Compound & Symmetry & Theory & Volume per atom [Å³/atom] \\
\hline
Co4GaGe3 & R3 & DFT-r2SCAN & 12.2 \\